DFT results

With PBEsol ΔSCF on r²SCAN+rVV10 geometries, we obtain for a surface F atom (bonded to Hf, and to Al of the adsorbate; 0.5 Å below the adsorbate-free surface's top heavy atom) beside intact adsorbed AlMe2(OiPr) on fluorinated m-HfO₂(1̄11) slab with 18.3 F atoms per nm² of surface (0.76 nm⁻² coverage) (remark: its lab check passed, but had no case like this; the surface is metastable, as it has a lower form; a bond of the surface opens) a binding energy Eb of the fluorine 1s level with respect to the vacuum level of the surface without adsorbates (calibrated to one measured line) of 692.77 eV.